Computed values

| formula | space group | method | result |
|---|---|---|---|
| Co3Pt | P63/mmc | DFT (r2SCAN) | magnetic moment 1.5 μB/atom |
| CaLaSi4 | I-4m2 | DFT (r2SCAN) | volume 21 Å³/atom |